Simulation summary

Q: What does rev-vdW-DF2//r2SCAN+rVV10 give for the etch step (*O)2(*S)SiF + HF(g) + NH3(g) → (*O)2SiF2 + *SH + NH3(g) (HF breaking the Si-S back bond, with NH3 as the proton's relay; S in place of one of the site's O neighbours) on α-cristobalite SiO2(101) slab terminated by 4.9 single Si–OH groups per nm² of surface (simulation cell of 1.63 nm²) (remark: r2SCAN+rVV10 missed its lab check on barriers; a proton is already shared or passed in the adsorbed state)?
A: The E(TS) − E(adsorbed reactants) is 1.24 eV and the effective activation energy Ea,eff (largest rise from any state to any subsequent state, desorption included) is 1.74 eV.

Q: What does DD-PBE0 on HSE06 geometries give for a Si–Zr defect pair (SiHf–ZrHf) in monoclinic HfO2 (space group P2_1/c, no. 14) (charge -1, spin 1/2, about C1 symmetry, nucleus: O with 3 Hf at 2.07 to 2.13 Å, 2.75 Å from the atom with the most spin)?
A: The isotropic ¹⁷O hyperfine constant A_iso is -46.3 MHz, the uniaxial hyperfine constant b of the oxygen-17 nucleus (A∥ = a + 2b) is -4.87 MHz, the ¹⁷O quadrupolar coupling constant CQ is 0.88 MHz and the net unpaired spin inside the atomic Voronoi polyhedron is 0.053 electrons.